First-principles data

compound & functional & remark & reaction barrier measured from the adsorbed reactant [eV] \\
\hline
the reaction SiH2Cl* → SiHCl* + H* on Cu(111) & r2SCAN+rVV10//rev-vdW-DF2 & the same calculation in rev-vdW-DF2 missed its lab check & 0.33 \\